Computed values

PET-OMat-S (machine-learned potential) gives CuSnBi (Fddd) (remark: without LO-TO splitting) a top optical phonon of 105 cm-1.

PBEsol predicts that PdCoPt4 (Pmmm) has a net moment of 0.51 μB/atom.

r2SCAN+rVV10 gives CoNiMn2 (P-6m2) (at the lattice parameters of CoNiPt2) a density of states within about 0.2 eV of the Fermi level of 0.840 states/eV per atom, a spin polarisation near the Fermi level of -61.31 % and a largest spin moment on one atom of 3.846 μB.

sX-LDA predicts that ZnGa2GeO6 (R3) has a mean electron mass of 0.27 m_e.

HSE06 gives HfCdMg2 (P4/mmm) (at the lattice parameters of TiCdMg2) a bulk modulus of 90 GPa.

MACE-MPA-0 (machine-learned potential) gives Ir2Co3Rh (Pmm2) (remark: without LO-TO splitting) a top optical phonon of 213 cm-1.

r²SCAN predicts that SrCd2Sn2 (P21/m) has an energy of formation of -0.38 eV/atom.

HSE06 predicts that Au2Cu3NiIn2 (Amm2) has a volume of 15.5 Å³/atom.

r²SCAN predicts that Co3Pd8 (C2/m) has a theoretical band gap of 0.00 eV.

LDA predicts that ilmenite-type ZnTiO3 (R-3) (+1% uniaxial strain along [0001]) has a mean electron mass of 2.84 m_e.

r²SCAN gives Na2TlFeO4 (P2/m) (remark: doubtful) a hole mass (harmonic mean over directions) of 2.130 m_e.

r2SCAN+D3(BJ) gives FeCl2F6 (R-3) (remark: doubtful) a mean distance to the nearest neighbour of 1.790 Å, a lattice constant a of 7.236 Å and a mean distance from the Fe site to its 6 nearest neighbours of 1.760 Å.

AM05 gives Mg4Pt3Zn (P4/mmm) (remark: doubtful: it includes the strain energy of another functional's geometry) an energy of formation of -0.62 eV/atom.

r²SCAN predicts that Sr2MnBr6 (R-3) has a net moment of 0.56 μB/atom.

HSE06 gives BaSrPb4 (P2/m) a theoretical band gap of 0.00 eV.

PBEsol gives Eu3HgSTe3 (R3m) a density of 7.586 g/cm³, a mean distance to the nearest neighbour of 3.042 Å, a lattice constant a of 4.336 Å, a lattice constant c of 43.20 Å and a mean distance from the Eu site to its 6 nearest neighbours of 3.094 Å.